Calculated properties

Q: What does r2SCAN+U give for orthorhombic NiBa2O4 in Pmn21, orthorhombic?
A: The net magnetization is 0.00 μ_B/atom.

Task: estimate the r2SCAN result for tetragonal ThAsN in P4/nmm, tetragonal.
Answer: net magnetization 0.00 μ_B/atom

Task: estimate the r2SCAN result for orthorhombic PdCsO2 in Cmcm, orthorhombic.
Answer: net magnetization 0.25 μ_B/atom

Q: What does r2SCAN+rVV10 give for monoclinic Fe2O2F in C2/c, monoclinic?
A: The net magnetization is 0.00 μ_B/atom.

Q: What does r2SCAN give for orthorhombic ZnSrSb2 in Imm2, orthorhombic?
A: The net magnetization is 0.00 μ_B/atom.

Task: estimate the PBE result for orthorhombic AlNaK2Sb2 in Ibam, orthorhombic.
Answer: net magnetization 0.00 μ_B/atom

Q: What does r2SCAN+rVV10 give for orthorhombic MgO2 in Pnnm, orthorhombic?
A: The net magnetization is 0.00 μ_B/atom.

Task: estimate the r2SCAN result for rhombohedral WSr2BaO6 in R3, rhombohedral.
Answer: net magnetization 0.00 μ_B/atom

Task: estimate the r2SCAN result for Ca3Mn4N7 in P1.
Answer: net magnetization 0.93 μ_B/atom

Task: estimate the r2SCAN result for orthorhombic SrBCBr in Cmce, orthorhombic.
Answer: net magnetization 0.00 μ_B/atom

Q: What does r2SCAN give for LiMnTe2 in P-3m1?
A: The net magnetization is 1.00 μ_B/atom.

Task: estimate the r2SCAN result for cubic ScAgTl2F6 in Fm-3m, cubic.
Answer: net magnetization 0.00 μ_B/atom

Task: estimate the r2SCAN result for tetragonal NbIn2KS4 in I-42m, tetragonal.
Answer: net magnetization 0.00 μ_B/atom

Q: What does HSEsol give for 2H-CdI2 in P-3m1?
A: The net magnetization is 0.00 μ_B/atom.

Q: What does r2SCAN+rVV10 give for rhombohedral ErTlS2 in R-3m, rhombohedral (remark: 4f moments left out)?
A: The net magnetization is 0.00 μ_B/atom.

Q: What does r2SCAN+rVV10 give for orthorhombic EuCsBr2Cl in Pnma, orthorhombic?
A: The net magnetization is 1.40 μ_B/atom.

Task: estimate the r2SCAN+U+rVV10 result for Ti2O3 in I213.
Answer: net magnetization 0.40 μ_B/atom

Task: estimate the r2SCAN result for LiBeBN2 in P2/m.
Answer: net magnetization 0.00 μ_B/atom

Task: estimate the r2SCAN+rVV10 result for rhombohedral K3TeO3F3 in R3, rhombohedral.
Answer: net magnetization 0.00 μ_B/atom

Task: estimate the r2SCAN result for rhombohedral SnAgTe2 in R-3m, rhombohedral.
Answer: net magnetization 0.00 μ_B/atom

Q: What does r2SCAN+U give for monoclinic V4MgO5 in C2/m, monoclinic?
A: The net magnetization is 0.00 μ_B/atom.

Q: What does r2SCAN give for huntite-type YFe3(BO3)4 in R32?
A: The net magnetization is 0.00 μ_B/atom.

Q: What does r2SCAN+rVV10 give for orthorhombic Ba4NAt4Cl in I222, orthorhombic?
A: The net magnetization is 0.00 μ_B/atom.

Q: What does r2SCAN+U give for CoTe2O5 in P-421m?
A: The net magnetization is 0.00 μ_B/atom.